compound & space group & system & functional & calculated lowest direct band-gap energy E$_{dir}$ [eV] & measured \\
\hline
sodium tantalum oxide NaTa$_{3}$O$_{8}$ & No. 59 & - & SCAN & 3.603 & - \\
rock salt cesium chloride & No. 225 & uniaxially strained by -0.5% along [111] & GW (G₀W₀@PBE) & 7.655 & unstrained CsCl (Pm-3m): band gap 8.3 eV \\